- NaSi3BO8 (P21), (001) surface: band alignment in G0W0 (on r2SCAN's bands) ionisation potential of the most stable crystal face from one-shot GW 10.20 eV, electron affinity χ at the G_0W_0 level 0.94 eV
- Ca3SiO5(100) surface (P4/ncc): G0W0 from r2SCAN, with the vacuum from r2SCAN (remark: about 2.0 eV more on a face of like energy) ionisation potential of the most stable crystal face from one-shot GW 5.84 eV, G0W0 electron affinity of the most stable surface -0.86 eV
- Sn2GeS6(0001) surface (P-31m): band alignment in G0W0 (on r2SCAN's bands) ionisation potential of the most stable crystal face from one-shot GW 7.67 eV, electron affinity χ at the G_0W_0 level 5.33 eV
- K4Na4Tl3InAl4F24 (P-43m), (110) surface: band alignment in G0W0 (on r2SCAN's bands) (remark: about 1.4 eV less on a face of like energy) ionisation potential of the most stable crystal face from one-shot GW 7.64 eV, G0W0 electron affinity of the most stable surface -0.09 eV
- Li4O(OH)2(001) surface (I4/mmm): band alignment in G0W0 (on r2SCAN's bands) ionisation potential of the most stable crystal face from one-shot GW 6.48 eV, electron affinity χ at the G_0W_0 level -1.00 eV
- Li2(NH3)2Te(0001) surface (P-3m1): band alignment in G0W0 (on r2SCAN's bands) (remark: the crystal distorts in a learned potential) ionisation potential of the most stable crystal face from one-shot GW 3.94 eV, electron affinity χ at the G_0W_0 level 1.00 eV
- GeSiS3(001) surface (P1): band alignment in G0W0 (on r2SCAN's bands) ionisation potential of the most stable crystal face from one-shot GW 5.92 eV, electron affinity χ at the G_0W_0 level 2.96 eV
- Si3C5(110) surface (P-43m): band alignment in G0W0 (on r2SCAN's bands) (remark: a learned potential puts a cut that couldn't be used 0.32 J/m² lower) ionisation potential of the most stable crystal face from one-shot GW 7.39 eV, electron affinity χ at the G_0W_0 level 4.81 eV
- beta-Si3N4(11-20) surface (P63/m): band alignment in G0W0 (on r2SCAN's bands) ionisation potential of the most stable crystal face from one-shot GW 7.42 eV, electron affinity χ at the G_0W_0 level 0.67 eV [measured: Si3N4 (amorphous): electron affinity = 2 eV]
- Sr2(CN2)F2 (Cmce), (311) surface: band alignment in G0W0 (on r2SCAN's bands) ionisation potential of the most stable crystal face from one-shot GW 5.99 eV, G0W0 electron affinity of the most stable surface -0.42 eV